Task: estimate the PBEsol result for a (100) slab of molybdenum boron carbide (Cmcm, No. 63) (film thickness 7.7 Å).
Answer: γ_surf 3.48 J/m2

Q: What does vdW-DF-cx give for TaW₃S₅Se₃ (Cm, No. 8)?
A: The DOS within ~0.4 eV of EF is 0.268 states/eV per atom.

Q: What does optPBE-vdW give for Pb substituting for Mg in MgLaNi2As2 (C2/m) (1 in 4) (remark: doubtful: it includes the strain energy of another functional's geometry)?
A: The ΔE_sub is 2.24 eV.

Task: estimate the PBEsol result for Rb₅AgAs₂ (R3̄m, No. 166).
Answer: bulk modulus K 17 GPa

Task: estimate the r²SCAN result for a (001) slab of Pt₄NiCu₄ (I4/mmm, No. 139) (film thickness 3.7 Å) (remark: doubtful).
Answer: γ_surf 1.95 J/m2

Q: What does r²SCAN give for a (100) slab of orthorhombic CaVO₃ (film thickness 10.6 Å)?
A: The theoretical band-gap energy is 0.00 eV.

Q: What does rMS-RPBEl give for a neutral Sb vacancy in CaMg2AsSb (P3m1) (45-atom cell, from the pure elements) (remark: doubtful)?
A: The E_f is 2.96 eV.

Task: estimate the PBEsol result for Ti₂Nb₂CN₃ (P4mm, No. 99).
Answer: formation enthalpy -1.39 eV per atom

Task: estimate the r²SCAN result for the (10-10) surface of Mg2Ni3As (P63/mmc) (8.6 Å film).
Answer: WF 4.03 eV

Q: What does mBEEF give for Zr6PdSn2 (P31m)?
A: The DOS within ~0.4 eV of EF is 0.963 states/eV per atom.

Task: estimate the GW (G₀W₀@PBE) result for Al₈P₆AsSb (Amm2, No. 38).
Answer: theoretical maximum bandgap in the neighbourhood of the Fermi energy 1.520 eV and theoretical energy separation between the highest filled and lowest empty states 1.520 eV

Task: estimate the r2SCAN+rVV10 result for a tin substitutional on phosphorus (site 1 of 2) in calcium monophosphide (P6̄2m, No. 189) (1 of 18 replaced) (remark: doubtful).
Answer: ΔE_sub 2.29 eV

Experimentally, Bi2Te3 (R-3m) has an ionisation energy of 5.3 eV (photoemission threshold).
Task: estimate the LDA result for a sheet of rhombohedral dibismuth tritelluride (2-layer).
Answer: ionization potential (IP) 5.35 eV

Q: What does r²SCAN give for a bismuth substitutional on germanium in La₃PdGa₃Ge₂ (P6̄2m, No. 189) (with 25% bismuth)?
A: The DOS within ~0.4 eV of EF is 0.458 states/eV per atom.

Task: estimate the r2SCAN+D3(BJ) result for Sb substituting for Te in Bi2STeCl2 (P3m1) (11.1% Sb).
Answer: a-axis lattice constant 4.121 Å

Task: estimate the LDA result for a (010) slab of Zr₂ZnAl (Amm2, No. 38) (film thickness 8.4 Å).
Answer: WF 3.59 eV

Task: estimate the r2SCAN+rVV10 result for a zinc substitutional on magnesium in Mg₂In₉Ga (P4/mmm, No. 123) (1 of 4 replaced).
Answer: ΔE_sub 0.66 eV

Task: estimate the PET-OMAD-S (machine-learned potential) result for Sr2PdGa10 (I4/mmm) (remark: without LO-TO splitting).
Answer: highest-frequency Γ mode without LO–TO splitting 227 cm⁻¹

Q: What does LDA give for Ag₂SbS₃ (Imm2, No. 44) (remark: doubtful: it includes the strain energy of another functional's geometry)?
A: The formation enthalpy is -0.13 eV per atom.

Task: estimate the r2SCAN+rVV10 result for a platinum substitutional on nickel in Ni₃In (P6₃/mmc, No. 194) (1 of 18 replaced) (remark: doubtful).
Answer: total spin magnetic moment of the cell 4.9 μB

Task: estimate the r²SCAN result for the neutral magnesium vacancy (11-fold site) in CaMg₆In₄ (P6̄m2, No. 187) (33-atom host supercell).
Answer: DOS within ~0.4 eV of EF 0.348 states/eV per atom

Q: What does HSE06 give for a (112̄0) slab of Ni₂AuInSb (P3m1, No. 156) (film thickness 4.2 Å) (remark: doubtful: it includes the strain energy of another functional's geometry)?
A: The γ_surf is 1.02 J/m2.

Q: What does r²SCAN give for K2PdNiH6 (P-3m1)?
A: The DOS within ~0.2 eV of EF is 0.083 states/eV per atom.

Q: What does PBEsol give for a neutral Pd-on-Ag antisite (13-fold site) in Pd2Ag7 (P-62m) (27-atom cell)?
A: The DOS within ~0.4 eV of EF is 0.325 states/eV per atom.

Q: What does HSE06 give for a tellurium substitutional on tantalum in Ba₂LaTaO₆ (R3̄, No. 148) (1 of 4 replaced) (remark: doubtful: a hybrid seldom loses a moment, so this one has probably kept a false state from its start)?
A: The theoretical maximum bandgap in the neighbourhood of the Fermi energy is 3.030 eV, the theoretical energy separation between the highest filled and lowest empty states is 0.000 eV, the total spin magnetic moment of the cell is 0.000 μB and the largest on-site spin moment is 0.000 μB.

Q: What does HISS+SOC give for a (100) slab of BaSrSi (Pnma, No. 62) (film thickness 4.2 Å)?
A: The CBM depth below vacuum is 1.85 eV.

Q: What does SCAN+rVV10 give for Sb substituting for Ta (site 3 of 3) in Ta5NbN3 (R3) (1 in 20)?
A: The DOS within ~0.4 eV of EF is 0.444 states/eV per atom.

Q: What does PBEsol give for Au₆Ag₅Ge (C2/m, No. 12)?
A: The Debye temperature derived from elastic moduli is 163.4 K.

Q: What does r²SCAN give for an iridium substitutional on platinum in A15 Ti₃Pt (with 25% iridium)?
A: The DOS within ~0.4 eV of EF is 1.196 states/eV per atom.

Q: What does HISS+SOC give for a (101̄0) slab of TaAgS₂ (P6₃/mmc, No. 194) (film thickness 5.7 Å) (remark: doubtful: it includes the strain energy of another functional's geometry)?
A: The γ_surf is 1.09 J/m2.

Task: estimate the HSE06 result for a (100) slab of Na₂InGaSe₄ (I4̄, No. 82) (film thickness 13.4 Å).
Answer: γ_surf 0.41 J/m2

Task: estimate the PBEsol result for the (110) surface of Pt3Cu (P4/mmm) (3.9 Å film).
Answer: γ_surf 2.28 J/m2